First-principles data

According to GGA-PBE, bismuth replacing iron in a sheet of FeS (25% Bi) (remark: doubtful) has a density of states within about 0.4 eV of the Fermi level of 0.563 states/eV per atom, a spin polarisation near the Fermi level of -9.35 %, a net spin moment of the cell of 2.773 μB and a largest spin moment on one atom of 2.412 μB.
At the r²SCAN level, neutral nitrogen at an interstitial site in TiNbC [P3m1, no. 156] (27-atom cell) shows a density of states within about 0.4 eV of the Fermi level of 0.567 states/eV per atom.
At the LDA level, Ga2Al3 [Immm, no. 71] shows a density of states within about 0.4 eV of the Fermi level of 0.385 states/eV per atom.
According to GGA-PBEsol, Sn substituting for In in In2GaTe3 [P-3m1] (25% Sn) has a density of states within about 0.4 eV of the Fermi level of 0.410 states/eV per atom.
At the r²SCAN level, SnSi5Ge2C4 [Pm, no. 6] shows a density of states within about 0.4 eV of the Fermi level of 0.180 states/eV per atom and an energy of mixing from SnSi5Ge6 and SnSi5C6 in the Pm structure of 397.0 meV/atom.
At the GGA-PBEsol level, hafnium replacing zirconium in ZrNb2 [Fd-3m, no. 227] (25% Hf) shows a density of states within about 0.4 eV of the Fermi level of 1.549 states/eV per atom.
At the GGA-PBEsol level, VWN2 [Pmm2] shows a density of states within about 0.4 eV of the Fermi level of 0.450 states/eV per atom.
At the r²SCAN level, SnSb2Se2Te2 [R-3m, no. 166] shows a density of states within about 0.4 eV of the Fermi level of 0.406 states/eV per atom.
According to GGA-PBEsol, ZrNbN2 [P-6m2, no. 187] has a density of states within about 0.4 eV of the Fermi level of 0.376 states/eV per atom.
According to r²SCAN, O substituting for N in delta-WN [P-6m2] (1 in 18) has a density of states within about 0.4 eV of the Fermi level of 0.435 states/eV per atom.
At the GGA-PBEsol level, gallium replacing germanium (site 3 of 4) in Ge4Si3C [P3m1, no. 156] (1 in 16) shows a density of states within about 0.4 eV of the Fermi level of 0.140 states/eV per atom.
At the GFN1-xTB (tight binding) level, TiNbW2S4Se4 [P-6m2] shows a density of states within about 0.4 eV of the Fermi level of 0.595 states/eV per atom.
According to r²SCAN, Zr6FeS2 [P-62m, no. 189] has a density of states within about 0.4 eV of the Fermi level of 0.751 states/eV per atom.
According to r²SCAN, a neutral vacancy on the chromium sublattice (7-fold site) in AuFeCr2Te6 [R3, no. 146] (30-atom cell) has a density of states within about 0.4 eV of the Fermi level of 0.591 states/eV per atom, a spin polarisation near the Fermi level of -3.51 %, a net spin moment of the cell of 22.86 μB and a largest spin moment on one atom of 3.283 μB.
According to MS2, a neutral vacancy on the tungsten sublattice in WSiC2 [P6_3mc, no. 186] (32-atom cell) has a density of states within about 0.4 eV of the Fermi level of 0.348 states/eV per atom.
According to GGA-PBE, LiMg7 [P-6m2, no. 187] has a density of states within about 0.4 eV of the Fermi level of 0.377 states/eV per atom.